Simulation summary

tetragonal ordered Ga₀.₂Al₀.₈N [I-4, No. 82] by HSE => unit-cell parameter a 6.942 Å, c-axis lattice parameter 4.392 Å, crystallographic density D_x 3.886 g/cm³, nearest-neighbor distance averaged over all atoms 1.894 Å, shortest interatomic contact 1.887 Å
tetragonal Hf₂CN [P4/nmm, No. 129], (110)-oriented surface, 9.1 Å film by r2SCAN+SOC => DOS near E_F (about ±0.2 eV) 0.138 states/eV per atom